Calculated properties

| Compound | Symmetry | Method | Remark | Result |
|---|---|---|---|---|
| orthorhombic intermetallic Ti2MoNi | Cmmm, No. 65 | r2SCAN | - | lattice constant a 4.399 Å; lattice constant b 4.400 Å; lattice constant c 6.029 Å; density 7.126 g/cm³; mean distance to the nearest neighbour 2.663 Å; mean distance from Mo to its 14 nearest neighbours 2.847 Å |
| orthorhombic SeO2 | Fdd2, No. 43 | HSE06 | - | computed band gap 3.98 eV |
| trigonal lead cadmium tin telluride PbCdSnTe3 | P3m1, No. 156 | HSE06 | without LO-TO splitting | top optical phonon 131 cm⁻¹ |
| tetragonal intermetallic Sc3Li2Zn | P4/mmm, No. 123 | MS-PBEl | - | volume 20.6 Å³ per atom |
| rhombohedral hafnium gallium carbide Hf2GaC | R-3m, No. 166 | HSE06 | - | energy of formation -0.84 eV per atom |
| CaAl2As2 | R-3m | HSE06 | - | computed smallest direct gap 1.624 eV; hole mass (harmonic mean over directions) 0.191 m_e |
| cubic intermetallic V7Ru | Im-3m, No. 229 | N12-SX | - | computed band gap 0.00 eV |
| cubic rubidium gold chloride Rb4AuCl3 | Pm-3m, No. 221 | EV93 | - | mean electron mass 0.71 electron masses |